{"compound": "RuOF4* + Si* → RuOF3* + SiF* over Ru(0001) at an Si precoverage of 11.8 per nm²", "system": "1.02 nm² cell", "method": "harmonic transition-state theory on rev-vdW-DF2", "remark": "this method missed its lab check on clean surfaces' barriers; the surface itself rearranges; an adsorbed state may be short-lived; it may split as it lands; the layer has a lower arrangement that the search missed; the barrier may be too high, as the path starts above the reactants' lowest state; the layer rearranges into a higher form than its reference, and a lower one may exist; only an estimate, as no saddle converged; may be too fast, as any rise to the separated fragments isn't counted", "log10 of the forward reaction rate per site in s⁻¹ at unit coverages and 200 °C": -3.9, "log10 of the forward reaction rate per site in s⁻¹ at unit coverages and 300 °C": -0.9, "log10 of the forward reaction rate per site in s⁻¹ at unit coverages and 400 °C": 1.1}
{"compound": "step AlH(CH3)* → AlH* + CH3* on the (001) surface of η2-CuAl (b < c < a) with Al/Cu termination", "method": "harmonic transition-state theory on rev-vdW-DF2", "remark": "this method missed its lab check on barriers; the barrier may be too low, as DFT didn't follow the whole path", "log10(k1/s⁻¹), forward step, T = 200 °C": 4.4, "log10(k1/s⁻¹), forward step, T = 300 °C": 5.7, "log10(k1/s⁻¹), forward step, T = 400 °C": 6.7, "log10 of the reverse rate constant in s⁻¹ at 300 °C, per site at unit coverages": 6.2}
{"compound": "reaction Ir(EtCp)(CO)2* → Ir(cyclo[C(CHCH3)CHCHCHCH])(CO)2* + H* on Ir(111)", "method": "harmonic transition-state theory on rev-vdW-DF2", "remark": "this method missed its lab check on barriers; an adsorbate's ring lies on the surface, and has nearly left its metal", "log10(k1/s⁻¹), forward step, T = 200 °C": 8.7, "log10(k1/s⁻¹), forward step, T = 300 °C": 9.5, "log10(k1/s⁻¹), forward step, T = 400 °C": 10.0, "log10 of the reverse rate constant in s⁻¹ at 300 °C, per site at unit coverages": 3.3}
{"compound": "reaction Mo(CH2CHCH2)Cp(CO)2* + O* → MoCp(CO)2* + CH2CH(CH2)O* on Mo(110) precovered with 9.1 O per nm²", "system": "1.75 nm² cell", "method": "harmonic transition-state theory on RPBE//rev-vdW-DF2", "remark": "the barrier may be too high, as the path starts above the reactants' lowest state; the layer rearranges into a higher form than its reference, and a lower one may exist; the barrier may be too low, as DFT didn't follow the whole path; DFT didn't follow the whole path; may be too fast, as any rise to the separated fragments isn't counted", "log10 of the forward reaction rate per site in s⁻¹ at unit coverages and 200 °C": -11.3, "log10 of the forward reaction rate per site in s⁻¹ at unit coverages and 300 °C": -7.2, "log10 of the forward reaction rate per site in s⁻¹ at unit coverages and 400 °C": -4.3}
{"compound": "Al(CH3)2Cl* → Al(CH3)2* + Cl* on Rh(100)", "method": "harmonic transition-state theory on optB88-vdW//rev-vdW-DF2", "remark": "the same calculation in rev-vdW-DF2 missed its lab check on barriers; it probably has a faster way to split", "log10(k1/s⁻¹), forward step, T = 200 °C": 10.7, "log10(k1/s⁻¹), forward step, T = 300 °C": 11.1, "log10(k1/s⁻¹), forward step, T = 400 °C": 11.4, "log10 of the reverse rate constant in s⁻¹ at 300 °C, per site at unit coverages": 9.0, "log10 of the reaction probability per incident gas molecule at 300 °C": 0.0}
{"compound": "*AlClF → *AlF + *Cl on NiAl(100) (Al-terminated)", "method": "harmonic transition-state theory on optB88-vdW//rev-vdW-DF2", "remark": "the same calculation in rev-vdW-DF2 missed its lab check on barriers", "log10(k1/s⁻¹), forward step, T = 200 °C": 10.5, "log10(k1/s⁻¹), forward step, T = 300 °C": 10.9, "log10(k1/s⁻¹), forward step, T = 400 °C": 11.2, "log10 of the reverse rate constant in s⁻¹ at 300 °C, per site at unit coverages": 7.1}
{"compound": "reaction RuCl2(CO)3* + AlH3* → RuCl(CO)3* + AlH3Cl* on the Al/Ru-terminated RuAl(110) surface", "method": "harmonic transition-state theory on r2SCAN+rVV10//rev-vdW-DF2", "remark": "the same calculation in rev-vdW-DF2 missed its lab check on barriers; a much lower path may exist; the path's real top is probably higher; only an estimate, as no saddle converged; the slab's lower magnetic state isn't used", "log10 of the forward reaction rate per site in s⁻¹ at unit coverages and 200 °C": -14.1, "log10 of the forward reaction rate per site in s⁻¹ at unit coverages and 300 °C": -9.3, "log10 of the forward reaction rate per site in s⁻¹ at unit coverages and 400 °C": -5.9, "log10 of the reverse rate constant in s⁻¹ at 300 °C, per site at unit coverages": -13.6}
{"compound": "the reaction AlCpI* → AlI* + (Cp)* on Al/Cu-terminated θ-CuAl2(101)", "method": "harmonic transition-state theory on optB88-vdW//rev-vdW-DF2", "remark": "the same calculation in rev-vdW-DF2 missed its lab check on barriers", "log10(k1/s⁻¹), forward step, T = 200 °C": 9.5, "log10(k1/s⁻¹), forward step, T = 300 °C": 10.0, "log10(k1/s⁻¹), forward step, T = 400 °C": 10.4, "log10 of the reverse rate constant in s⁻¹ at 300 °C, per site at unit coverages": 10.7}
{"compound": "H transfer from adsorbed Ti(CH3)2 to the Si/Ti-terminated C54-TiSi2(131) surface (unit cell with a < b < c) to give Ti(CH2)(CH3)* and H*", "method": "harmonic transition-state theory on RPBE//rev-vdW-DF2", "remark": "the barrier may be too low, as DFT didn't follow the whole path", "log10(k1/s⁻¹), forward step, T = 200 °C": 2.7, "log10(k1/s⁻¹), forward step, T = 300 °C": 4.5, "log10(k1/s⁻¹), forward step, T = 400 °C": 5.7, "log10 of the reverse rate constant in s⁻¹ at 300 °C, per site at unit coverages": 9.1}